Simulation summary

GdGa₃O₆ (C2/m) by GGA-PBEsol (remark: doubtful: the cell and its end members may not have kept one structure) -> energy of mixing from Ga2O3 and Gd2O3 in the C2/m structure 74.51 meV/atom